First-principles data

AgCuZnSiTe$_4$ in #82, Vac$_\text{Ag}$ center by r²SCAN+rVV10 with HSE06 band edges → transition level above valence band (0/-1) 0.04 eV, transition level below conduction band (0/-1) 0.94 eV
Y$_3$CuGeS$_7$ in #173, H$_\text{i}$ center by HSE → transition level above valence band (+1/-1) 1.53 eV, transition level below conduction band (+1/-1) 1.33 eV
Ca8AsP3I4 in R-3m, Mn on Ca's site, site 18h at 0.16 0.84 0.6 by HSE → transition level above valence band (+1/0) 0.09 eV, transition level below conduction band (+1/0) 2.18 eV
AgTaO3 in R-3c, Cl on O's site by HSE (remark: further charges may be stable) → transition level above valence band (+1/0) 3.37 eV, transition level below conduction band (+1/0) 0.00 eV
Aurivillius-phase CaBi$_2$Ta$_2$O$_9$ in #36, Sn$_\text{Bi}$ center by r²SCAN with HSE06 band edges → transition level above valence band (+1/-1) 2.47 eV, transition level below conduction band (+1/-1) 1.78 eV
BiScS$_3$ in #11, Mg$_\text{Sc}$ center by HSE → transition level above valence band (0/-1) 0.01 eV, transition level below conduction band (0/-1) 1.80 eV
coesite (SiO$_2$), Si$_\text{i}$ center by DD-RSH-CAM → transition level above valence band (+1/0) 6.17 eV, transition level below conduction band (+1/0) 4.34 eV, transition level above valence band (0/-1) 8.20 eV, transition level below conduction band (0/-1) 2.32 eV, transition level above valence band (-1/-2) 8.90 eV, transition level below conduction band (-1/-2) 1.61 eV
Na2LuMoO4(PO4) in Ibca, Ho on Na's site by r²SCAN with HSE06 band edges (remark: further charges may be stable; 4f levels left out) → transition level above valence band (+2/+1) 4.28 eV, transition level below conduction band (+2/+1) 1.44 eV, transition level above valence band (+1/0) 4.84 eV, transition level below conduction band (+1/0) 0.87 eV
RbTiO(PO4) in Pna21, Ga on Ti's site, site 4a at 0.25 0.76 0.82 by r²SCAN with HSE06 band edges → transition level above valence band (+1/0) 0.91 eV, transition level below conduction band (+1/0) 3.88 eV, transition level above valence band (0/-1) 1.30 eV, transition level below conduction band (0/-1) 3.49 eV
Ba$_3$ZnPtO$_6$ in #167, Vac$_\text{Zn}$ center by HSE (remark: further charges may be stable) → transition level above valence band (0/-1) 0.66 eV, transition level below conduction band (0/-1) 3.65 eV, transition level above valence band (-1/-2) 1.08 eV, transition level below conduction band (-1/-2) 3.23 eV
Sr$_2$BN$_2$F in #62, F$_\text{N}$ center, 4c position, (x, y, z) = (0.32, 0.25, 0.73) by DD-RSH-CAM (remark: further charges may be stable) → transition level above valence band (+2/0) 1.72 eV, transition level below conduction band (+2/0) 3.29 eV
Li3BS3 in Pnma, Cr on Li's site, site 8d at 0.17 0.51 0.6 by DD-RSH-CAM → transition level above valence band (+2/+1) 0.69 eV, transition level below conduction band (+2/+1) 4.77 eV, transition level above valence band (+1/0) 3.33 eV, transition level below conduction band (+1/0) 2.13 eV, transition level above valence band (0/-1) 4.95 eV, transition level below conduction band (0/-1) 0.50 eV
monoclinic ZrO2 in P21/c, Mg on Zr's site next to interstitial H by r²SCAN → transition level above valence band (-1/-3) 3.79 eV
Zr2ON2 in P1, N vacancy, site 1a at 0.49 0.8 0.52 by HSE (remark: further charges may be stable) → transition level above valence band (+3/+2) 1.56 eV, transition level below conduction band (+3/+2) 1.09 eV, transition level above valence band (+2/+1) 2.01 eV, transition level below conduction band (+2/+1) 0.64 eV
anatase TiO$_2$ in #141, C$_\text{i}$ center by HSE → transition level above valence band (+4/+2) 3.43 eV, transition level below conduction band (+4/+2) 0.23 eV
CuScS$_2$ in #156, Zr$_\text{Sc}$ center by HSE → transition level above valence band (+1/0) 1.54 eV, transition level below conduction band (+1/0) 0.35 eV